Mg3Y3PtCuZn [P3], neutral Y_Mg, 27-atom supercell, referenced to the pure elements by r²SCAN+SOC (remark: doubtful: it includes the strain energy of another functional's geometry) → E_f 0.49 eV
Pb6SeTe5 [Pmmm], neutral V_Pb (site 1 of 4), 24-atom supercell, referenced to the pure elements by r²SCAN+rVV10 (remark: doubtful: it includes the strain energy of another functional's geometry) → E_f 2.52 eV
In5N3P2 [R3m], neutral V_P (site 1 of 2), 30-atom supercell, referenced to the pure elements by LDA (remark: doubtful: it includes the strain energy of another functional's geometry) → E_f 0.67 eV
ZrSi3O8 [Cmmm], neutral V_O (next to 3 Si), 24-atom supercell, referenced to the pure elements by AM05 → E_f 5.98 eV
CdZn2SeTe2 [I-4m2], neutral V_Se, 30-atom supercell, referenced to the pure elements by GGA-PBEsol → E_f 3.14 eV
ordered MoS0.25SeTe0.75 [Cm], neutral Mo_Se (site 4 of 4), 24-atom supercell, referenced to the pure elements by rVV10 → E_f 4.77 eV
Ca2MgGa3Al4 [P-4m2], neutral Mg-on-Ca antisite, 30-atom cell, from the pure elements by PET-OMat-S (machine-learned potential) → E_f 1.66 eV
calcium yttrium selenide (Ca6YSe8) [Fm-3m], neutral H_i, 30-atom supercell, referenced to the pure elements by MS1 (remark: doubtful: it includes the strain energy of another functional's geometry) → E_f -0.50 eV
Mg-Cu-In compound MgCu8In3 [P3m1], neutral V_Cu (site 1 of 4), 36-atom supercell, referenced to the pure elements by r²SCAN → E_f 0.93 eV
D03 Mg3Y, neutral V_Y, 32-atom supercell, Y-rich conditions by r²SCAN → E_f 0.62 eV
beryllium zinc telluride (BeZnTe2) [P3m1], neutral Zn_Te (next to 1 Be and 3 Zn), 36-atom supercell, referenced to the pure elements by MS-B86bl (remark: doubtful: it includes the strain energy of another functional's geometry) → E_f 3.42 eV
ZrAg2In [Fm-3m], neutral In vacancy, 32-atom cell, from the pure elements by PET-OMat-S (machine-learned potential) → E_f 1.56 eV
GaAlBN3 [Cc], neutral Al vacancy, 36-atom cell, from the pure elements by GGA-PBEsol → E_f 8.06 eV
Ta-Ru-Ni compound Ta5Ru6Ni [Immm], neutral V_Ru (next to 1 Ni, 5 Ru and 7 Ta), 24-atom supercell, referenced to the pure elements by HSE (remark: doubtful: it includes the strain energy of another functional's geometry) → E_f 2.14 eV
beryllium cadmium selenide (BeCdSe2) [P-4m2], neutral V_Cd, 32-atom supercell, referenced to the pure elements by TPSS (remark: doubtful: it includes the strain energy of another functional's geometry) → E_f 2.34 eV
Sc-Cu-Ga compound Sc2CuGa2 [P4/mbm], neutral V_Cu, 30-atom supercell, referenced to the pure elements by BEEF-vdW (remark: doubtful: it includes the strain energy of another functional's geometry) → E_f 1.44 eV
PbNbO3 [Pm-3m], neutral Nb vacancy, 40-atom cell, from the pure elements by OFR2 (remark: doubtful: it includes the strain energy of another functional's geometry) → E_f 1.88 eV
nickel bismuth selenide (Ni3Bi2Se2) [I213], neutral V_Ni, 28-atom supercell, referenced to the pure elements by r²SCAN → E_f 0.33 eV
Nb-Co-Ga-Bi compound Nb2Co2GaBi [I-42d], neutral Nb_Ga, 24-atom supercell, referenced to the pure elements by r²SCAN → E_f 3.04 eV
Cd2Hg3Te5 [Cm], neutral Cd-on-Hg antisite (site 2 of 2), 30-atom cell, from the pure elements by rev-vdW-DF2 → E_f -0.63 eV
Ir-Ag-Zn compound IrAg2Zn5 [C2/m], neutral V_Ag, 32-atom supercell, referenced to the pure elements by GGA-PBEsol → E_f 0.73 eV
Ir-Ni-Cu-Al compound Ir2NiCu2Al3 [Cmm2], neutral H_i, 32-atom supercell, referenced to the pure elements by SevenNet-l3i5 (machine-learned potential) → E_f 0.32 eV
Sc-Ir-Co compound Sc2IrCo [P4/mmm], neutral H_i, 32-atom supercell, referenced to the pure elements by r²SCAN+rVV10 → E_f -0.86 eV
Fe-Ni-Ga compound Fe2NiGa [P4/mmm], neutral V_Ga, 32-atom supercell, referenced to the pure elements by MACE-MPA-0 (machine-learned potential) → E_f 2.43 eV
sodium magnesium aluminum sulfide (NaMg2AlS4) [I-42m], neutral V_Na, 64-atom supercell, referenced to the pure elements by BEEF-vdW (remark: doubtful: it includes the strain energy of another functional's geometry) → E_f 3.50 eV
scandium iodide (Sc2I3) [C2/m], neutral V_I (site 1 of 3), 30-atom supercell, Sc-rich conditions by rVV10 → E_f 1.10 eV
Ca5Mg [P4/mmm], neutral Mg vacancy, 24-atom cell, Ca-rich by r²SCAN+D3(BJ)-ATM → E_f 0.75 eV
ordered Sn0.5Ge0.5S0.25Se1.75 [Pm], neutral Se_Sn (next to 1 S and 5 Se), 24-atom supercell, referenced to the pure elements by PET-OMat-S+D3(BJ) (machine-learned potential) → E_f 1.54 eV
CaLaCo4 [F-43m], neutral La-on-Ca antisite, 24-atom cell, from the pure elements by SevenNet-0 (machine-learned potential) → E_f -0.50 eV
MgFeCr3AlO8 [R3m], neutral H_i, 28-atom supercell, referenced to the pure elements by TM (remark: not the ground state; doubtful: it includes the strain energy of another functional's geometry) → E_f 1.60 eV
In5GaP2As4 [P3m1], neutral In-on-P antisite (next to 4 In), 36-atom cell, from the pure elements by r²SCAN+rVV10 (remark: doubtful) → E_f 2.56 eV
Ca-Ag-Cu-Sn compound Ca2AgCu3Sn4 [P-4m2], neutral Cu_Sn (site 1 of 3), 30-atom supercell, referenced to the pure elements by r²SCAN (remark: doubtful) → E_f 0.65 eV